Simulation summary

Sn3Co6NbZr2 (Immm, no. 71); PBEsol; bulk modulus 179 GPa
SrHg3Ga (I4mm), -0.75% uniaxial strain along [100]; HSE06; volume 25.6 Å³ per atom
anti-ReO3 Cu3N, -1.5% axial strain in the [111] direction; HSE06; calculated smallest direct gap 1.665 eV; energy relative to the unstrained cell 0.620 meV/atom; uniaxial stress, positive in tension -0.933 GPa; vs experiment: Cu3N (Pm-3m): smallest direct gap 1.9 eV (direct Tauc gap, N-rich film sputtered in N2+Ar at 5.0 Pa, surface oxidised, transmission)
AgCuSc2Se4 (Cm, no. 8), at 6 GPa; LDA; volume 19.0 Å³ per atom